First-principles data

Task: estimate the r²SCAN+U result for Cr2O5 in C2/m.
Answer: ΔHf -1.74 eV atom⁻¹

Task: estimate the r²SCAN result for ScNbO3 in #61.
Answer: magnetization M 0.00 μ_B/atom

Q: What does PBEsol give for the (10-11) La2Rh3Ge surface in #166?
A: The electron work function is 2.93 eV.

Task: estimate the r²SCAN+rVV10 result for KP3I4 in #14.
Answer: computed energy band gap 1.99 eV

Q: What does G0W0 with the Wannier-Mott model (from r²SCAN) give for Sc2Zr4O8Se2S in #164 (remark: estimated for the indirect exciton, with the direct one at 2.65 eV, and with the binding by the Wannier-Mott model)?
A: The computed optical bandgap at the G0W0/BSE level is 2.44 eV.

Q: What does r²SCAN give for Ti3MnC4 in #221?
A: The ΔHf is -0.64 eV atom⁻¹.

Task: estimate the r²SCAN result for Ta2Ni8Cu2Zn5Al3 in #187.
Answer: B0 159 GPa

Task: estimate the r²SCAN result for ZrCo4Cd in #216.
Answer: max. atomic moment 1.75 μ_B and energy advantage of parallel spin alignment over the best alternative arrangement 45 meV per magnetic atom

Q: What does r²SCAN give for the (012) MnFe surface in #59?
A: The electron work function is 3.99 eV.

Task: estimate the r²SCAN result for Al3O4 in C2/c.
Answer: computed energy band gap 0.00 eV

Q: What does r²SCAN give for the (211) V6InSn surface in #200?
A: The electron work function is 4.04 eV.

Q: What does r²SCAN+U give for La2CuMnO6 in #2?
A: The average volume per atom is 11.8 Å3/atom.

Task: estimate the r²SCAN result for Ca3MgSn2 in #71 (spin-unpolarized).
Answer: density 3.52 g cm⁻³, atomization energy per atom 2.98 eV atom⁻¹ and electronic density of states at the Fermi level N(EF) 0.508 per eV per atom

Q: What does r²SCAN give for the (310) MnAl3N4 surface in #6?
A: The γ_surf is 2.16 J m-2.

Task: estimate the r²SCAN result for copper(I) selenide (Cu2Se) in #96.
Answer: B0 85 GPa

Q: What does r²SCAN give for fluorite-type magnesium fluoride?
A: The density is 3.47 g cm⁻³, the energy relative to competing phases is 155 meV atom⁻¹ and the atomization energy per atom is 4.84 eV atom⁻¹.
In the lab, MgF2 (P42/mnm) shows a cohesive energy of 4.91 eV per atom (heats of formation). In the lab, MgF2 (sellaite, P42/mnm) shows a density of 3.15 g/cm³ (298 K).